First-principles data

compound; system; method; remark; result
gaseous ZnEt(OtBu); name: (tert-butoxo)(ethyl)zinc; ωB97M-V//ωB97X-D3(BJ); the ion is at best metastable; "Zn(4s) character of the attached electron's orbital at the anion's equilibrium geometry 41 %; C(2p) character of the attached electron's orbital at the anion's equilibrium geometry 12 %; O(2p) character of the attached electron's orbital at the anion's equilibrium geometry 6 %; C(2s) character of the attached electron's orbital at the anion's equilibrium geometry 6 %; excess-electron orbital weight outside the occupied free-atom shells (relaxed anion) 32 %; RMS radius of the excess-electron orbital in the relaxed anion 2.4 Å"
V_O defect in the interface region of a-SiO2 on a-InGaZnO4; 0.1 Å into the amorphous SiO2 from interface 2, total charge 0, reaction: the O vacancy + H2 → 2 H on its cations; RPBE; "one path at one site in one model; not checked against measurements"; "energy of the reaction-path starting point relative to the neutral site and H2 at infinite separation 0.90 eV; transition-state energy relative to the isolated neutral site and gas-phase H2 2.13 eV; EFS relative to neutral site + H2(g) 0.16 eV"
a-In-Ga-O (cation ratio In:Ga = 1:1); "In atom (bonded to 5 O; to 6 O without the defect; 3.40 Å from the defect) at interstitial H (charge -1; as H on metal; nearest metals Ga at 1.8 Å, In at 2.0 Å, In at 2.7 Å, In at 3.1 Å and In at 3.4 Å)"; r2SCAN meta-GGA; "not checked against measurements; a learned potential made the glass; usually not the lowest form at this charge; includes a lasting rearrangement of the glass; without the cell's charged background, about 0.2 eV higher per unit of positive charge; with the core hole its sign may differ"; "ΔEB(In 1s, initial state) with respect to the pristine-film In average 0.08 eV; initial-state In 1s core-level shift (CLS) from the same atom's binding energy in the pristine structure -0.05 eV"
the aqueous cleavage of the Ge-O bond of GeCl2(OH)-OGeH3 (a cluster model of GeO2) by HF2⁻; 3 further explicit waters, etchant at 1 mol/L, a second alternative to the lowest path found, associative path; r2SCAN-D4/SMD//B3LYP-D4; this method missed its lab check; largest free energy barrier at 25 °C measured from the reactants or any preceding minimum 30.7 kJ mol⁻¹
one Cu adatom on surface-alloyed Co(0001) (top-layer atomic ratio Cu:Co = 1:3); -; RPBE; "not checked against measurements; the added element's arrangement is assumed"; surface migration energy by the hopping mechanism, easiest direction 0.209 eV
gas-phase reaction TePhCl → TeCl + Ph; -; PBE0-D3(BJ); "not checked against measurements; spin-orbit coupling is treated only roughly"; "enthalpy of bond dissociation at 298 K 259.1 kJ mol⁻¹; reaction entropy change at 298 K, 1 bar 158 J/(mol K)"
Au on W's site in free-standing monolayer 2H-WS2; -; r2SCAN+rVV10; not checked against measurements; neutral-state formation energy (reference phases: FCC Au, BCC W) 6.95 eV
single Mn adatom on clean GaN(10-10); -; DFT (PBEsol); the same calculation in r2SCAN+rVV10 missed its lab check on metal adatoms; ΔE_ads from the free atom (negative = exothermic) -2.517 eV
gas-phase dissociative ionization e⁻ + HfMeF3 → HfF3⁺ + CH3 + 2 e⁻; -; CCSD(T)//ωB97X-D3(BJ); not checked against measurements; thermochemical threshold at 0 K 11.44 eV
bare Mo(110); "reaction C6H17N2Si* + H2O → SiMe2(NMe2)2 + OH* at a full inhibitor layer of bis(dimethylamino)dimethylsilane (bound by SiMe2(NMe2)2 → SiC6H17N2* + ½ H2; 2.0 per nm²), 1.54 nm² cell"; optB88-vdW//r2SCAN+rVV10; "r2SCAN+rVV10 missed its lab check on layers' densities and losses; other bonds change too"; "ΔE_rxn (separated reactants → adsorbed products) -1.00 eV; ΔE, separated reactants → separated products 0.03 eV; energy of desorption of the volatile product 1.03 eV"
amorphous InGaZnO4 with a surface OH concentration of 6.9 per nm²; "reaction O-H* + O-Zr(C5H5)(NMe2)2* → (O)2Zr(C5H5)(NMe2)* + HNMe2 (later ligand exchange; following O-H* + ZrCp(NMe2)3 → O-Zr(C5H5)(NMe2)2* + HNMe2; the grafted Zr is bonded to two O of the surface), A = 1.16 nm² per surface cell"; RPBE//r2SCAN+rVV10; "r2SCAN+rVV10 missed its lab check on barriers; a higher saddle may lie on the way; may be largely strain; one patch of a glass that a learned potential made"; "barrier height 1.32 eV; reverse activation barrier measured from the adsorbed final state 0.56 eV; overall reaction barrier, maximum energy rise from any state to a subsequent state, including product desorption 1.32 eV"
Mo_3 cluster on the clean ZrN(100) surface; lowest-energy structure found, unreacted with the surface; r2SCAN+rVV10; this method missed its lab check; "binding energy per atom relative to isolated adatoms (positive = bound) 1.01 eV; E_detach (one atom to an isolated adatom) 1.43 eV; energy per metal atom referenced to the bulk phase of the metal 2.29 eV; binding energy per atom relative to free atoms (positive = bound) 3.70 eV"